Relaxed structures from a DFT study of these cases:
- WOCl4 adsorbed on a full inhibitor layer of butanethiol (bound by BuSH → C4H9S* + ½ H2; 5.6 per nm²) on bare TiN(100)
- the reaction [C4H9S]* + WOCl4 → Cl* + [C4H9S]WOCl3 at a full inhibitor layer of butanethiol (bound by BuSH → C4H9S* + ½ H2; 5.6 per nm²) on bare TiN(100)
- WOCl4 adsorbed on a full inhibitor layer of butanethiol (bound by BuSH → C4H9S* + ½ H2; 5.6 per nm²), less one molecule per cell, on bare TiN(100)
- the reaction [C4H9S]* + WOCl4 → Cl* + [C4H9S]WOCl3* at a full inhibitor layer of butanethiol (bound by BuSH → C4H9S* + ½ H2; 5.6 per nm²), less one molecule per cell, on bare TiN(100)
- the reaction WOCl4 → WOCl3* + Cl* at a full inhibitor layer of butanethiol (bound by BuSH → C4H9S* + ½ H2; 5.6 per nm²), less one molecule per cell, on bare TiN(100)

They can include metastable forms and reference structures, such as a clean host or a free molecule. Learned potentials proposed many of the starting structures, and made any amorphous part.

A slab (C40Cl4H90N80OS10Ti80W), relaxed in r2SCAN+rVV10 with the first 80 atoms held:
306
Lattice="13.3585 0 0 0 13.3585 0 0 0 32.5" pbc="T T F"
N 0 0 6
N 6.679 0 6
Ti 4.676 0.668 6
Ti 11.355 0.668 6
N 2.672 1.336 6
N 9.351 1.336 6
Ti 0.668 2.004 6
Ti 7.347 2.004 6
N 5.343 2.672 6
N 12.023 2.672 6
Ti 3.34 3.34 6
Ti 10.019 3.34 6
N 1.336 4.008 6
N 8.015 4.008 6
Ti 6.011 4.676 6
Ti 12.691 4.676 6
N 4.008 5.343 6
N 10.687 5.343 6
Ti 2.004 6.011 6
Ti 8.683 6.011 6
N 0 6.679 6
N 6.679 6.679 6
Ti 4.676 7.347 6
Ti 11.355 7.347 6
N 2.672 8.015 6
N 9.351 8.015 6
Ti 0.668 8.683 6
Ti 7.347 8.683 6
N 5.343 9.351 6
N 12.023 9.351 6
Ti 3.34 10.019 6
Ti 10.019 10.019 6
N 1.336 10.687 6
N 8.015 10.687 6
Ti 6.011 11.355 6
Ti 12.691 11.355 6
N 4.008 12.023 6
N 10.687 12.023 6
Ti 2.004 12.691 6
Ti 8.683 12.691 6
Ti 0 0 8.112
Ti 6.679 0 8.112
N 4.676 0.668 8.112
N 11.355 0.668 8.112
Ti 2.672 1.336 8.112
Ti 9.351 1.336 8.112
N 0.668 2.004 8.112
N 7.347 2.004 8.112
Ti 5.343 2.672 8.112
Ti 12.023 2.672 8.112
N 3.34 3.34 8.112
N 10.019 3.34 8.112
Ti 1.336 4.008 8.112
Ti 8.015 4.008 8.112
N 6.011 4.676 8.112
N 12.691 4.676 8.112
Ti 4.008 5.343 8.112
Ti 10.687 5.343 8.112
N 2.004 6.011 8.112
N 8.683 6.011 8.112
Ti 0 6.679 8.112
Ti 6.679 6.679 8.112
N 4.676 7.347 8.112
N 11.355 7.347 8.112
Ti 2.672 8.015 8.112
Ti 9.351 8.015 8.112
N 0.668 8.683 8.112
N 7.347 8.683 8.112
Ti 5.343 9.351 8.112
Ti 12.023 9.351 8.112
N 3.34 10.019 8.112
N 10.019 10.019 8.112
Ti 1.336 10.687 8.112
Ti 8.015 10.687 8.112
N 6.011 11.355 8.112
N 12.691 11.355 8.112
Ti 4.008 12.023 8.112
Ti 10.687 12.023 8.112
N 2.004 12.691 8.112
N 8.683 12.691 8.112
Ti 4.662 0.66 10.237
Ti 11.366 0.673 10.223
Ti 0.654 1.996 10.237
Ti 7.358 2.009 10.223
Ti 3.351 3.345 10.224
Ti 10.005 3.332 10.237
Ti 5.997 4.668 10.237
Ti 12.702 4.681 10.223
Ti 1.99 6.004 10.237
Ti 8.694 6.017 10.223
Ti 11.341 7.34 10.236
Ti 4.687 7.353 10.224
Ti 0.68 8.688 10.223
Ti 7.333 8.676 10.237
Ti 3.326 10.012 10.237
Ti 10.03 10.024 10.222
Ti 12.677 11.347 10.236
Ti 6.022 11.36 10.224
Ti 2.016 12.696 10.224
Ti 8.669 12.683 10.236
N 6.673 0.009 10.267
N 2.665 1.344 10.267
N 9.355 1.325 10.269
N 5.347 2.661 10.27
N 12.016 2.681 10.266
N 1.34 3.997 10.269
N 8.008 4.016 10.267
N 10.691 5.333 10.269
N 4.001 5.352 10.267
N 6.683 6.669 10.27
N 13.352 6.688 10.266
N 2.676 8.004 10.27
N 9.344 8.024 10.266
N 12.027 9.34 10.269
N 5.337 9.36 10.267
N 1.33 10.696 10.267
N 8.019 10.676 10.269
N 4.012 12.012 10.27
N 10.68 12.032 10.266
N 0.004 13.348 10.269
N 4.605 0.634 12.295
N 11.415 0.699 12.253
N 0.596 1.97 12.291
N 7.408 2.035 12.255
N 9.948 3.306 12.292
N 3.401 3.37 12.257
N 5.941 4.642 12.293
N 12.752 4.706 12.254
N 1.933 5.977 12.292
N 8.744 6.043 12.254
N 11.284 7.314 12.293
N 4.737 7.378 12.256
N 7.277 8.65 12.294
N 0.729 8.714 12.254
N 3.269 9.985 12.293
N 10.081 10.051 12.251
N 12.619 11.321 12.291
N 6.073 11.386 12.255
N 2.065 12.721 12.255
N 8.612 12.657 12.292
Ti 6.672 0.021 12.38
Ti 9.363 1.315 12.375
Ti 2.664 1.357 12.379
Ti 5.358 2.649 12.377
Ti 12.014 2.694 12.377
Ti 1.35 3.986 12.375
Ti 8.008 4.029 12.378
Ti 10.7 5.323 12.374
Ti 4 5.364 12.378
Ti 6.693 6.658 12.375
Ti 13.351 6.7 12.377
Ti 2.686 7.993 12.374
Ti 9.344 8.037 12.377
Ti 12.036 9.33 12.373
Ti 5.336 9.373 12.38
Ti 1.328 10.708 12.378
Ti 8.029 10.666 12.374
Ti 4.022 12.001 12.376
Ti 10.679 12.044 12.377
Ti 0.013 13.338 12.374
S 10.273 0.086 14.5
S 6.275 1.411 14.509
S 2.248 2.748 14.505
S 11.606 4.099 14.501
S 7.604 5.424 14.504
S 3.592 6.753 14.504
S 12.946 8.098 14.504
S 8.946 9.438 14.499
S 4.929 10.767 14.507
S 0.912 12.106 14.5
H 0.056 1.952 15.139
H 1.413 5.93 15.149
H 2.754 9.931 15.138
H 12.082 11.306 15.143
H 4.105 0.581 15.168
H 9.429 3.284 15.16
H 5.427 4.606 15.161
H 10.768 7.285 15.164
H 6.77 8.624 15.163
H 8.102 12.634 15.198
C 5.057 0.743 15.686
C 1.01 2.086 15.663
C 10.385 3.436 15.675
C 6.382 4.758 15.677
C 2.366 6.08 15.669
C 11.725 7.433 15.678
C 7.729 8.769 15.675
C 3.7 10.092 15.667
C 13.037 11.443 15.662
C 9.068 12.778 15.693
H 1.358 1.096 15.961
H 10.748 2.452 15.979
H 6.744 3.774 15.984
H 2.728 5.094 15.969
H 12.086 6.447 15.98
H 8.091 7.782 15.97
H 4.068 9.111 15.976
H 0.031 10.454 15.96
H 9.435 11.791 15.985
H 5.427 13.123 16.001
H 4.511 2.64 16.532
H 0.429 3.956 16.544
H 9.795 5.308 16.545
H 5.812 6.64 16.535
H 1.77 7.946 16.546
H 3.103 11.966 16.532
H 12.446 13.308 16.547
H 8.483 1.281 16.589
H 11.142 9.305 16.554
H 7.145 10.635 16.567
C 8.946 0.339 16.9
C 4.88 1.67 16.88
C 0.851 3 16.869
C 10.222 4.356 16.875
C 6.218 5.682 16.874
C 2.199 6.994 16.873
C 11.566 8.351 16.881
C 7.575 9.679 16.883
C 3.504 11.004 16.868
C 12.883 12.357 16.869
H 9.953 0.586 17.256
H 5.858 1.847 17.343
H 1.842 3.215 17.285
H 11.213 4.58 17.289
H 7.205 5.89 17.302
H 3.187 7.219 17.29
H 12.557 8.57 17.295
H 8.567 9.9 17.294
H 4.477 11.21 17.33
H 0.518 12.586 17.271
H 1.608 10.169 17.443
H 2.945 0.939 17.466
H 12.345 2.164 17.546
H 4.333 4.876 17.521
H 0.338 6.151 17.547
H 8.363 3.511 17.554
H 9.701 7.519 17.56
H 5.719 8.83 17.558
H 11.035 11.508 17.571
H 7.139 12.849 17.723
C 3.929 1.095 17.924
C 2.576 10.388 17.91
C 13.337 2.384 17.958
C 9.354 3.74 17.965
C 5.318 5.091 17.953
C 1.328 6.374 17.961
C 10.694 7.739 17.972
C 6.711 9.053 17.972
C 12.032 11.735 17.969
C 8.16 13.079 18.051
H 4.284 0.109 18.232
H 2.984 9.421 18.223
H 0.403 1.419 18.253
H 9.784 2.778 18.261
H 5.723 4.125 18.273
H 1.755 5.41 18.256
H 11.117 6.773 18.268
H 7.141 8.087 18.258
H 12.468 10.772 18.257
H 8.614 12.118 18.318
H 3.433 2.978 18.894
H 12.764 4.24 18.935
H 8.766 5.592 18.943
H 4.774 6.981 18.88
H 0.75 8.228 18.939
H 10.124 9.598 18.946
H 1.988 12.251 18.868
H 11.472 0.231 18.952
H 6.127 10.901 18.951
H 7.584 1.55 19.076
C 2.383 11.267 19.135
C 3.794 1.98 19.156
C 13.2 3.271 19.188
C 9.208 4.624 19.196
C 5.161 6 19.165
C 1.185 7.259 19.192
C 10.557 8.627 19.201
C 6.57 9.935 19.202
C 11.905 12.619 19.202
C 8.117 0.617 19.28
H 9.126 0.878 19.61
H 0.817 3.458 19.645
H 3.333 11.426 19.646
H 4.758 2.097 19.658
H 10.179 4.818 19.658
H 6.12 6.161 19.664
H 2.157 7.448 19.655
H 11.531 8.813 19.661
H 7.542 10.133 19.662
H 12.883 12.801 19.656
H 3.101 1.548 19.88
H 12.564 2.803 19.943
H 8.571 4.152 19.947
H 4.474 5.571 19.896
H 0.546 6.79 19.943
H 1.696 10.812 19.852
H 9.916 8.165 19.954
H 5.937 9.469 19.96
H 11.269 12.155 19.959
H 7.616 0.122 20.111
O 5.235 12.741 20.418
W 5.085 12.605 22.085
Cl 4.345 10.448 22.432
Cl 2.908 13.259 22.481
Cl 7.161 11.852 22.74
Cl 5.722 1.308 22.881

A slab (C40Cl4H90N80OS10Ti80W, net moment 0.4 μB), relaxed in r2SCAN+rVV10 with the first 80 atoms held:
306
Lattice="13.3585 0 0 0 13.3585 0 0 0 32.5" pbc="T T F"
N 0 0 6
N 6.679 0 6
Ti 4.676 0.668 6
Ti 11.355 0.668 6
N 2.672 1.336 6
N 9.351 1.336 6
Ti 0.668 2.004 6
Ti 7.347 2.004 6
N 5.343 2.672 6
N 12.023 2.672 6
Ti 3.34 3.34 6
Ti 10.019 3.34 6
N 1.336 4.008 6
N 8.015 4.008 6
Ti 6.011 4.676 6
Ti 12.691 4.676 6
N 4.008 5.343 6
N 10.687 5.343 6
Ti 2.004 6.011 6
Ti 8.683 6.011 6
N 0 6.679 6
N 6.679 6.679 6
Ti 4.676 7.347 6
Ti 11.355 7.347 6
N 2.672 8.015 6
N 9.351 8.015 6
Ti 0.668 8.683 6
Ti 7.347 8.683 6
N 5.343 9.351 6
N 12.023 9.351 6
Ti 3.34 10.019 6
Ti 10.019 10.019 6
N 1.336 10.687 6
N 8.015 10.687 6
Ti 6.011 11.355 6
Ti 12.691 11.355 6
N 4.008 12.023 6
N 10.687 12.023 6
Ti 2.004 12.691 6
Ti 8.683 12.691 6
Ti 0 0 8.112
Ti 6.679 0 8.112
N 4.676 0.668 8.112
N 11.355 0.668 8.112
Ti 2.672 1.336 8.112
Ti 9.351 1.336 8.112
N 0.668 2.004 8.112
N 7.347 2.004 8.112
Ti 5.343 2.672 8.112
Ti 12.023 2.672 8.112
N 3.34 3.34 8.112
N 10.019 3.34 8.112
Ti 1.336 4.008 8.112
Ti 8.015 4.008 8.112
N 6.011 4.676 8.112
N 12.691 4.676 8.112
Ti 4.008 5.343 8.112
Ti 10.687 5.343 8.112
N 2.004 6.011 8.112
N 8.683 6.011 8.112
Ti 0 6.679 8.112
Ti 6.679 6.679 8.112
N 4.676 7.347 8.112
N 11.355 7.347 8.112
Ti 2.672 8.015 8.112
Ti 9.351 8.015 8.112
N 0.668 8.683 8.112
N 7.347 8.683 8.112
Ti 5.343 9.351 8.112
Ti 12.023 9.351 8.112
N 3.34 10.019 8.112
N 10.019 10.019 8.112
Ti 1.336 10.687 8.112
Ti 8.015 10.687 8.112
N 6.011 11.355 8.112
N 12.691 11.355 8.112
Ti 4.008 12.023 8.112
Ti 10.687 12.023 8.112
N 2.004 12.691 8.112
N 8.683 12.691 8.112
Ti 4.663 0.661 10.236
Ti 11.366 0.674 10.222
Ti 0.655 1.997 10.235
Ti 7.358 2.009 10.222
Ti 3.351 3.345 10.223
Ti 10.006 3.333 10.235
Ti 5.998 4.668 10.236
Ti 12.702 4.681 10.222
Ti 1.991 6.004 10.236
Ti 8.694 6.017 10.222
Ti 11.342 7.34 10.235
Ti 4.687 7.353 10.223
Ti 0.679 8.688 10.223
Ti 7.334 8.676 10.236
Ti 3.327 10.012 10.236
Ti 10.03 10.024 10.222
Ti 12.678 11.348 10.235
Ti 6.022 11.36 10.223
Ti 2.015 12.696 10.223
Ti 8.67 12.684 10.235
N 6.673 0.008 10.267
N 2.666 1.344 10.267
N 9.355 1.326 10.269
N 5.347 2.661 10.27
N 12.016 2.68 10.267
N 1.34 3.997 10.269
N 8.009 4.016 10.267
N 10.69 5.334 10.269
N 4.001 5.352 10.267
N 6.683 6.669 10.27
N 13.352 6.688 10.267
N 2.676 8.005 10.27
N 9.345 8.024 10.267
N 12.027 9.341 10.269
N 5.337 9.359 10.268
N 1.33 10.695 10.267
N 8.019 10.677 10.269
N 4.011 12.012 10.27
N 10.68 12.031 10.266
N 0.004 13.348 10.269
N 4.606 0.635 12.294
N 11.415 0.699 12.252
N 0.596 1.97 12.29
N 7.408 2.035 12.253
N 9.948 3.307 12.292
N 3.4 3.37 12.256
N 5.941 4.642 12.292
N 12.751 4.707 12.252
N 1.933 5.978 12.292
N 8.743 6.043 12.253
N 11.285 7.315 12.292
N 4.736 7.378 12.255
N 0.728 8.714 12.253
N 7.277 8.65 12.293
N 3.269 9.986 12.293
N 10.08 10.051 12.251
N 12.619 11.321 12.29
N 6.072 11.386 12.254
N 2.064 12.721 12.255
N 8.612 12.657 12.291
Ti 6.671 0.022 12.383
Ti 9.364 1.314 12.377
Ti 2.663 1.358 12.382
Ti 5.358 2.648 12.379
Ti 12.013 2.695 12.379
Ti 1.35 3.985 12.377
Ti 8.007 4.03 12.381
Ti 10.7 5.323 12.376
Ti 3.999 5.364 12.382
Ti 6.693 6.657 12.377
Ti 13.35 6.701 12.381
Ti 2.686 7.992 12.378
Ti 9.343 8.038 12.381
Ti 12.036 9.329 12.376
Ti 5.335 9.373 12.383
Ti 1.327 10.709 12.381
Ti 8.029 10.665 12.377
Ti 4.022 12 12.379
Ti 10.678 12.045 12.38
Ti 0.013 13.337 12.376
S 10.272 0.086 14.498
S 6.274 1.413 14.506
S 2.246 2.751 14.504
S 11.606 4.1 14.5
S 7.603 5.426 14.503
S 3.593 6.753 14.505
S 12.947 8.099 14.504
S 8.945 9.437 14.5
S 4.93 10.768 14.506
S 0.91 12.106 14.5
H 0.055 1.955 15.141
H 2.757 9.929 15.138
H 12.081 11.306 15.143
H 4.106 0.58 15.162
H 9.431 3.284 15.164
H 5.429 4.61 15.165
H 1.417 5.933 15.16
H 10.772 7.284 15.168
H 6.772 8.622 15.168
H 8.101 12.635 15.195
C 5.056 0.746 15.683
C 1.009 2.089 15.664
C 10.387 3.437 15.676
C 6.385 4.757 15.679
C 2.373 6.081 15.676
C 11.729 7.434 15.681
C 7.731 8.768 15.678
C 3.703 10.093 15.668
C 13.035 11.444 15.663
C 9.067 12.779 15.691
H 1.359 1.099 15.96
H 10.752 2.454 15.981
H 6.748 3.772 15.978
H 2.736 5.095 15.974
H 12.093 6.449 15.982
H 8.095 7.78 15.971
H 4.074 9.113 15.978
H 0.03 10.455 15.96
H 9.434 11.793 15.984
H 5.428 13.127 16
H 4.509 2.644 16.525
H 9.8 5.31 16.548
H 3.103 11.967 16.532
H 12.442 13.308 16.548
H 8.483 1.284 16.584
H 0.425 3.956 16.55
H 5.812 6.632 16.556
H 1.787 7.949 16.556
H 11.145 9.306 16.557
H 7.147 10.632 16.575
C 8.945 0.341 16.896
C 4.875 1.674 16.874
C 0.851 3 16.872
C 10.227 4.358 16.877
C 6.227 5.673 16.883
C 2.213 6.995 16.882
C 11.57 8.351 16.884
C 7.579 9.676 16.888
C 3.504 11.006 16.869
C 12.88 12.358 16.87
H 9.952 0.588 17.253
H 5.852 1.85 17.341
H 1.842 3.218 17.286
H 11.218 4.581 17.29
H 7.217 5.884 17.303
H 3.203 7.215 17.297
H 12.562 8.572 17.297
H 8.572 9.898 17.297
H 4.476 11.212 17.333
H 0.514 12.587 17.273
H 1.608 10.167 17.438
H 2.937 0.945 17.452
H 12.348 2.158 17.549
H 4.352 4.856 17.546
H 8.368 3.514 17.558
H 0.35 6.155 17.556
H 9.706 7.519 17.563
H 5.727 8.823 17.57
H 11.033 11.505 17.57
H 7.136 12.857 17.723
C 3.92 1.098 17.913
C 2.574 10.387 17.907
C 13.341 2.379 17.96
C 9.36 3.742 17.968
C 5.344 5.063 17.966
C 1.341 6.379 17.97
C 10.699 7.739 17.975
C 6.72 9.047 17.979
C 12.029 11.734 17.97
C 8.158 13.085 18.048
H 4.273 0.11 18.217
H 2.984 9.422 18.221
H 0.41 1.415 18.251
H 9.789 2.779 18.263
H 5.753 4.091 18.258
H 1.767 5.415 18.268
H 11.122 6.773 18.27
H 7.153 8.082 18.263
H 12.467 10.773 18.258
H 8.61 12.124 18.318
H 3.42 2.974 18.901
H 12.773 4.233 18.945
H 8.78 5.596 18.947
H 4.791 6.924 18.95
H 0.762 8.237 18.941
H 1.982 12.25 18.865
H 11.468 0.232 18.951
H 10.13 9.597 18.95
H 6.144 10.897 18.961
H 7.588 1.56 19.07
C 2.377 11.266 19.132
C 3.785 1.974 19.151
C 13.204 3.26 19.195
C 9.218 4.626 19.199
C 5.208 5.945 19.199
C 1.198 7.268 19.198
C 10.563 8.626 19.204
C 6.584 9.929 19.21
C 11.899 12.618 19.202
C 8.12 0.627 19.275
H 9.131 0.886 19.601
H 3.324 11.425 19.646
H 4.748 2.09 19.654
H 0.82 3.439 19.657
H 10.191 4.816 19.659
H 6.18 6.114 19.67
H 2.169 7.46 19.661
H 11.536 8.811 19.665
H 7.557 10.123 19.669
H 12.875 12.799 19.66
H 1.687 10.81 19.846
H 3.095 1.532 19.873
H 12.564 2.792 19.944
H 4.557 5.483 19.944
H 8.582 4.156 19.951
H 0.559 6.802 19.951
H 9.922 8.163 19.957
H 5.951 9.465 19.969
H 11.259 12.155 19.956
H 7.621 0.137 20.109
O 5.232 12.751 20.362
W 5.087 12.67 22.034
Cl 4.361 10.515 22.441
Cl 2.905 13.321 22.434
Cl 5.714 1.413 22.744
Cl 7.17 11.953 22.72

A slab (C40Cl4H90N80OS10Ti80W), relaxed in r2SCAN+rVV10 with the first 80 atoms held:
306
Lattice="13.3585 0 0 0 13.3585 0 0 0 32.5" pbc="T T F"
N 0 0 6
N 6.679 0 6
Ti 4.676 0.668 6
Ti 11.355 0.668 6
N 2.672 1.336 6
N 9.351 1.336 6
Ti 0.668 2.004 6
Ti 7.347 2.004 6
N 5.343 2.672 6
N 12.023 2.672 6
Ti 3.34 3.34 6
Ti 10.019 3.34 6
N 1.336 4.008 6
N 8.015 4.008 6
Ti 6.011 4.676 6
Ti 12.691 4.676 6
N 4.008 5.343 6
N 10.687 5.343 6
Ti 2.004 6.011 6
Ti 8.683 6.011 6
N 0 6.679 6
N 6.679 6.679 6
Ti 4.676 7.347 6
Ti 11.355 7.347 6
N 2.672 8.015 6
N 9.351 8.015 6
Ti 0.668 8.683 6
Ti 7.347 8.683 6
N 5.343 9.351 6
N 12.023 9.351 6
Ti 3.34 10.019 6
Ti 10.019 10.019 6
N 1.336 10.687 6
N 8.015 10.687 6
Ti 6.011 11.355 6
Ti 12.691 11.355 6
N 4.008 12.023 6
N 10.687 12.023 6
Ti 2.004 12.691 6
Ti 8.683 12.691 6
Ti 0 0 8.112
Ti 6.679 0 8.112
N 4.676 0.668 8.112
N 11.355 0.668 8.112
Ti 2.672 1.336 8.112
Ti 9.351 1.336 8.112
N 0.668 2.004 8.112
N 7.347 2.004 8.112
Ti 5.343 2.672 8.112
Ti 12.023 2.672 8.112
N 3.34 3.34 8.112
N 10.019 3.34 8.112
Ti 1.336 4.008 8.112
Ti 8.015 4.008 8.112
N 6.011 4.676 8.112
N 12.691 4.676 8.112
Ti 4.008 5.343 8.112
Ti 10.687 5.343 8.112
N 2.004 6.011 8.112
N 8.683 6.011 8.112
Ti 0 6.679 8.112
Ti 6.679 6.679 8.112
N 4.676 7.347 8.112
N 11.355 7.347 8.112
Ti 2.672 8.015 8.112
Ti 9.351 8.015 8.112
N 0.668 8.683 8.112
N 7.347 8.683 8.112
Ti 5.343 9.351 8.112
Ti 12.023 9.351 8.112
N 3.34 10.019 8.112
N 10.019 10.019 8.112
Ti 1.336 10.687 8.112
Ti 8.015 10.687 8.112
N 6.011 11.355 8.112
N 12.691 11.355 8.112
Ti 4.008 12.023 8.112
Ti 10.687 12.023 8.112
N 2.004 12.691 8.112
N 8.683 12.691 8.112
Ti 4.68 0.689 10.233
Ti 11.365 0.674 10.219
Ti 0.685 1.99 10.219
Ti 7.328 2.019 10.249
N 5.344 2.67 10.244
Ti 10.021 3.326 10.225
Ti 12.693 4.669 10.2
N 10.675 5.342 10.238
Ti 2.019 5.978 10.243
Ti 4.676 7.325 10.239
Ti 11.332 7.359 10.194
N 9.34 8.03 10.231
Ti 0.669 8.693 10.207
Ti 7.337 8.7 10.22
Ti 3.327 10.008 10.23
Ti 10.003 10.03 10.235
Ti 12.67 11.347 10.234
Ti 6.034 11.364 10.231
Ti 2.025 12.692 10.216
Ti 8.675 12.693 10.234
N 6.677 0.01 10.258
N 2.683 1.339 10.251
N 9.35 1.333 10.286
N 12.031 2.67 10.265
Ti 3.375 3.344 10.267
N 1.34 3.993 10.281
N 8.014 4.006 10.261
Ti 5.986 4.656 10.268
N 4.003 5.339 10.283
Ti 8.659 6.014 10.349
N -0.001 6.682 10.254
N 6.68 6.679 10.273
N 2.669 7.998 10.252
N 5.332 9.357 10.275
N 12.013 9.352 10.256
N 1.327 10.693 10.263
N 8.015 10.693 10.253
N 4.019 12.016 10.27
N 10.678 12.031 10.28
N 0.008 13.341 10.269
N 11.42 0.689 12.245
N 0.691 1.937 12.234
N 12.679 4.725 12.224
N 11.326 7.342 12.207
N 2.073 12.707 12.245
N 4.662 0.651 12.274
N 7.342 2.026 12.283
N 10.05 3.315 12.33
N 3.349 3.351 12.292
N 6.028 4.648 12.267
Ti 10.739 5.33 12.322
N 1.925 5.942 12.303
Ti 13.329 6.717 12.287
N 4.689 7.358 12.258
Ti 2.651 7.997 12.35
N 0.7 8.688 12.252
N 7.32 8.716 12.28
N 3.253 9.977 12.279
N 10.044 10.046 12.324
N 12.612 11.32 12.284
N 6.058 11.388 12.27
N 8.642 12.701 12.266
Ti 6.675 0.032 12.387
Ti 2.691 1.311 12.426
Ti 9.411 1.305 12.418
Ti 12.029 2.672 12.386
Ti 1.273 3.989 12.403
Ti 8.014 3.967 12.375
N 8.694 6.016 12.375
Ti 6.686 6.737 12.432
Ti 9.36 8.029 12.37
Ti 5.311 9.395 12.377
Ti 12.024 9.35 12.409
Ti 1.317 10.694 12.374
Ti 4.01 11.979 12.376
Ti 10.666 12.049 12.402
Ti 0.026 13.328 12.373
Ti 8.001 10.691 12.53
Ti 3.985 5.354 12.693
Ti 5.311 2.629 12.897
O 9.438 7.906 14.326
S 0.024 3.02 14.514
W 8.672 6.277 14.471
S 3.312 6.995 14.528
S 4.836 10.784 14.506
S 0.953 12.112 14.477
S 10.435 0.287 14.582
S 6.535 1.133 14.625
S 5.131 4.352 14.607
S 12.865 8.49 14.588
S 2.963 2.021 14.693
Cl 10.949 5.459 14.684
Cl 8.264 3.867 14.822
Cl 6.53 7.187 14.82
S 8.594 10.543 14.785
H 2.67 10.043 15.333
H 12.14 11.456 15.306
H 1.078 6.603 15.357
H 2.13 5.196 15.569
C 2.076 6.284 15.66
C 3.686 10.083 15.738
C 13.152 11.486 15.723
H 10.89 7.838 15.827
H 4.621 0.393 15.875
H 12.944 4.965 15.931
H 4.017 9.056 15.901
H 0.103 10.459 15.919
H 8.443 13.134 15.86
C 5.695 0.345 16.032
H 1.212 1.13 15.959
C 11.73 8.491 16.021
H 6.721 9.647 15.976
H 5.967 12.65 15.991
C 13.08 3.896 16.088
H 11.325 9.503 16.105
C 9.508 13.179 16.09
H 2.628 0.114 16.162
C 2.287 1.147 16.151
H 11.058 3.206 16.157
C 7.528 10.328 16.244
C 4.641 4.153 16.335
H 9.836 12.165 16.322
H 4.477 3.09 16.467
H 3.692 4.653 16.504
H 7.08 11.292 16.493
H 0.654 3.768 16.644
C 11.912 3.277 16.834
H 12.819 13.303 16.834
Cl 8.759 6.312 16.873
H 3.353 11.866 16.907
C 3.747 10.855 17.048
C 13.206 12.293 17.007
H 9.324 1.72 17.099
H 12.187 2.249 17.085
H 6.643 4.113 17.109
H 5.952 5.712 17.063
C 2.406 6.781 17.067
H 2.068 7.817 17.14
H 8.884 8.913 17.121
H 3.496 6.812 17.195
H 12.771 7.036 17.189
C 9.787 0.739 17.267
H 10.86 0.918 17.337
C 5.715 4.667 17.277
C 12.424 8.067 17.303
H 4.795 10.969 17.343
H 0.892 12.401 17.31
C 6.106 0.96 17.364
H 7.192 1.05 17.407
H 5.729 1.982 17.446
H 2.385 2.932 17.351
C 8.314 9.792 17.427
C 2.583 1.862 17.461
H 13.32 8.675 17.481
H 3.642 1.775 17.713
H 9.036 10.543 17.77
H 11.391 11.486 17.829
H 11.443 5.103 17.877
H 1.936 10.059 17.907
C 11.504 4.031 18.1
H 0.731 5.873 18.077
C 12.437 11.61 18.13
H 2.213 4.951 18.182
C 1.81 5.971 18.209
H 6.678 8.65 18.214
C 2.996 10.157 18.176
H 10.651 7.457 18.332
H 3.382 9.138 18.277
H 12.831 10.598 18.262
H 0.696 1.474 18.411
H 10.485 3.735 18.366
H 4.525 13.306 18.418
C 5.598 0.125 18.538
C 11.474 8.156 18.495
H 11.021 9.152 18.518
H 6.064 12.492 18.496
H 8.287 13.164 18.529
C 9.323 0.148 18.598
C 1.759 1.328 18.624
C 7.378 9.416 18.572
H 1.903 0.247 18.706
C 5.291 4.533 18.736
H 9.912 12.611 18.815
H 4.88 3.532 18.913
H 4.473 5.229 18.941
H 6.77 10.286 18.851
H 0.099 4.051 19.066
C 12.424 3.784 19.288
H 12.191 0.03 19.353
H 7.249 4.066 19.529
H 6.876 5.784 19.523
H 8.683 7.993 19.546
C 3.129 10.869 19.515
H 2.74 11.888 19.47
C 12.522 12.353 19.456
H 8.848 2.027 19.573
H 12.419 2.728 19.573
C 2.105 6.607 19.56
H 1.672 7.607 19.618
C 9.474 1.146 19.738
C 6.449 4.793 19.69
H 3.181 6.707 19.725
H 10.506 1.496 19.815
H 12.598 6.877 19.841
C 12.144 7.871 19.83
C 8.123 8.897 19.794
H 4.178 10.933 19.817
H 0.191 12.371 19.827
C 5.861 0.754 19.898
C 2.127 1.984 19.947
H 2.055 3.073 19.883
H 5.417 1.749 19.966
H 12.934 8.598 20.04
H 6.928 0.863 20.087
H 3.152 1.737 20.232
H 12.113 4.362 20.162
H 8.836 9.639 20.163
H 11.901 11.879 20.22
H 2.586 10.341 20.302
H 1.693 6.017 20.382
H 11.423 7.917 20.649
H 7.438 8.656 20.609
H 5.439 0.146 20.702
H 9.2 0.71 20.7
H 6.135 4.725 20.734
H 1.468 1.655 20.753
